At the r²SCAN level, Mg on Si's site next to S on O's site in α-quartz SiO2 (P3221) (charge +2) (remark: such values missed their lab check) shows an initial-state Si 2p binding-energy shift from the perfect crystal (one atom 3.2 Å from the defect's centre) of 0.84 eV, an initial-state O 1s binding-energy shift from the perfect crystal (mean over 2 atoms 3.3 Å from the defect's centre) of 1.81 eV, an initial-state O 1s binding-energy shift from the perfect crystal (one atom 3.7 Å from the defect's centre) of 2.75 eV, an initial-state O 1s binding-energy shift from the perfect crystal (mean over 2 atoms 3.8 Å from the defect's centre) of 1.94 eV, an initial-state O 1s binding-energy shift from the perfect crystal (one atom 3.9 Å from the defect's centre) of 1.77 eV and an initial-state O 1s binding-energy shift from the perfect crystal (one atom 4.1 Å from the defect's centre) of 2.75 eV.
At the r²SCAN level, the Au–Si complex (Au_{Si}–Si_{i}) in Si (charge state -1) (remark: such values missed their lab check; one k-point can split like atoms by about 0.3 eV; the frozen core may make Si's shifts 10 to 20% too large) shows an initial-state Si 2p binding-energy shift from the perfect crystal (mean over 3 atoms 4.6 Å from the defect's centre) of -0.41 eV and an initial-state Si 2p binding-energy shift from the perfect crystal (mean over 3 atoms 5.5 Å from the defect's centre) of -0.36 eV.
According to r²SCAN, a vacancy of N in β-Si3N4 (P63/m) (charge -1, on the N site with 3 Si at 1.73 to 1.74 Å) (remark: such values missed their lab check; the frozen core may make Si's shifts 10 to 20% too large) has an initial-state Si 2p binding-energy shift from the perfect crystal (one atom 1.3 Å from the defect's centre) of -0.50 eV, an initial-state Si 2p binding-energy shift from the perfect crystal (mean over 2 atoms 1.7 Å from the defect's centre) of -1.35 eV, an initial-state Si 2p binding-energy shift from the perfect crystal (one atom 3.1 Å from the defect's centre) of -0.59 eV, an initial-state Si 2p binding-energy shift from the perfect crystal (one atom 3.2 Å from the defect's centre) of -0.38 eV and an initial-state Si 2p binding-energy shift from the perfect crystal (mean over 2 atoms 4.5 Å from the defect's centre) of -0.72 eV.
According to r²SCAN, the Ta interstitial in 4H-SiC (No. 186) (polytype 4H, total charge Q = +3) (remark: such values missed their lab check; the frozen core may make Si's shifts 10 to 20% too large) has an initial-state Si 2p binding-energy shift from the perfect crystal (one atom 2.3 Å from the defect's centre) of 1.34 eV, an initial-state Si 2p binding-energy shift from the perfect crystal (mean over 2 atoms 2.4 Å from the defect's centre) of 1.96 eV, an initial-state Si 2p binding-energy shift from the perfect crystal (mean over 2 atoms 2.5 Å from the defect's centre) of 1.65 eV, an initial-state Si 2p binding-energy shift from the perfect crystal (one atom 2.7 Å from the defect's centre) of 1.37 eV and an initial-state Si 2p binding-energy shift from the perfect crystal (mean over 2 atoms 3.6 Å from the defect's centre) of 1.23 eV.